At the r2SCAN shifted to the HSE06 gap level, AsIrP [P21/c, #14] shows a static index of refraction (electronic only) of 3.89, an ε_inf of 15.1, a refractive index n (λ = 589 nm) of 4.86, a Δn (long-wavelength limit) of 0.173, a birefringence (λ = 589 nm) of 0.614 and a direct optical absorption onset E_onset at 1 μm⁻¹ of 1.83 eV.